| formula | symmetry | case | theory | electron affinity [eV] |
|---|---|---|---|---|
| RuSeTe(100) surface | Pmn2_1, #31 | film 7.9 angstroms in thickness | RPBE | 4.5 |
| Al3PAs2(100) surface | I-4m2, #119 | film 5.9 angstroms in thickness | LDA | 5.3 |
| GeSi5 | P3m1 | (11-20) surface, 5.9 Å film, hydrogen-capped | optB88-vdW | 3.5 |
| AlB2N3(100) surface | I-4m2, #119 | film 6.8 angstroms in thickness | PBEsol+D3 | 4.0 |
| PbSnTe2(110) surface | P4/mmm, #123 | film 19.4 angstroms in thickness | PW91 | 3.7 |
| ZnCd3Se4 | I-42m, #121 | ultrathin sheet, N = 2 layers | rVV10 | 4.7 |
| rhombohedral bismuth(11-20) surface | - | film 6.9 angstroms in thickness | r2SCAN+rVV10 | 4.3 |
| InAs | - | (110) film, about 11 Å thick, with Sb for the outermost As | PBE0@PBE | 3.6 |
| TiSi3C4(11-20) surface | P3m1, #156 | film 7.8 angstroms in thickness | HSE | 3.7 |
| Sr2TiSnO6 | P4/mbm | (100) surface, 5.7 Å film | GGA-PBE | 3.0 |
| germanium diselenide (GeSe2) | Fdd2, #43 | (010) facet, film 9.8 angstroms in thickness | GGA-PBEsol | 4.7 |
| Ga3As2Sb | Imm2 | (010) surface, 12.3 Å film | PBEsol+D3(BJ) | 3.9 |